Simulation summary

- Y2SbS3 [P-3m1]: r2SCAN+rVV10 net magnetic moment μ 0.0 μB/atom